First-principles data

When RbKMgCl₄ (#107) is calculated with HSE, the computed electronic band gap is 6.2 eV. We ran GW (G0W0@HSE06) on SnGeO₄ (#65) (+3% biaxial strain in the (001) plane, other dimensions held) and found that its computed electronic band gap is 2.9 eV. We ran HISS on Ga₄P₂AsSb (#25) and found that its computed electronic band gap is 1.5 eV. When CsKRbIrH₆ (#216) is calculated with DD-RSH-CAM, the computed electronic band gap is 6.2 eV. When PbMgC₂O₆ (#148) is calculated with rMGGAC, the computed electronic band gap is 4.9 eV. We ran DFT-LDA on Rb₄AuCl₃ (#65) and found that its computed electronic band gap is 3.3 eV. We ran DFT-LDA on V₂C (#162) and found that its computed electronic band gap is 0.0 eV. Experimentally, VC0.5 (alloy, orthorhombic, Pbcn) has a band gap of 0 eV (a metal, no gap). We ran r2SCAN-L on Ag₂InScSe₃S (#1) and found that its computed electronic band gap is 1.5 eV. When BaAg₂S₂ (#164) is calculated with HSE, the computed electronic band gap is 2.0 eV. We ran HSE on Sr₃GeO₅ (#215) and found that its computed electronic band gap is 3.9 eV. When Al4BAs5 (R3m) is calculated with GGA-PBEsol, the computed electronic band gap is 0.4 eV. When Rb2K3AgO2Te (Pmm2) is calculated with TASK, the computed electronic band gap is 3.1 eV.